Simulation summary

Calculations on the ligand transfer F* + SOCl2 → Cl* + SOFCl, which hands Cl to a top Al atom (originally bonded to 6 F) on sixfold-coordinated site on the α-AlF3 (01-12) surface (surface area of 1.92 nm² per cell) with r2SCAN+rVV10 (remark: this method missed its lab check on barriers; a lower path may exist; the saddle may be that of another motion) yield an activation barrier (from the adsorbed state) of 1.05 eV, a transition-state energy (relative to the separated reactants) of -0.47 eV, a reverse barrier (from the adsorbed products) of 0.35 eV and an overall barrier (largest rise from any state to a later one, desorption included) of 1.82 eV.